Computed values

At the r2SCAN+D4 level, triclinic Bi(N3)3 in #2 shows an average volume per atom of 13.7 Å³ per atom.
According to an optimally tuned hybrid, orthorhombic Li2SiO3 in #36 has a calculated bandgap energy of 9.31 eV.
At the G0W0 from r2SCAN (with r2SCAN's spin-orbit coupling added) level, Ta2AsO6F in Imma shows a calculated direct QP gap (G₀W₀+SOC) of 3.03 eV and a calculated difference between the direct and fundamental band gaps (G0W0+SOC) of 0.04 eV.
According to r2SCAN+rVV10, α-NaVO3 in C2/c has a net magnetic moment μ of 0.00 Bohr magnetons per atom.
At the DFT-PBEsol level, tetragonal RuO2 in #136 shows a calculated bandgap energy of 0.00 eV. Measurements on it find a band gap of 0 eV (rutile, metallic, no gap).
At the hybrid DFT (HSE06) level, monoclinic TlAgCd2Se4 in #8 shows a calculated bandgap energy of 0.09 eV.
At the DFT (r2SCAN) level, ilmenite-type MgGeO3 in R-3 (temperature: 300) shows a largest principal value of the r2SCAN BTE lattice thermal conductivity tensor at 300 K of 18.12 W/m-K, an isotope-pure κph at T = 300 K, averaged over directions (BTE, r2SCAN) of 17.44 W/m-K, a relative weight of four-phonon processes in the scattering of heat-conducting phonons at 300 K (r2SCAN Boltzmann transport) of 2.8 %, a Λ at κ_cum/κL = 0.5 (r2SCAN phonon BTE, 300 K) of 66.3 nm, a κL along a at 300 K (BTE, r2SCAN) of 18.12 W/m-K and a κL along b at 300 K (r2SCAN, phonon BTE) of 18.12 W/m-K.
At the r2SCAN+rVV10 level, HgP in R-3m shows a net magnetic moment μ of 0.00 Bohr magnetons per atom.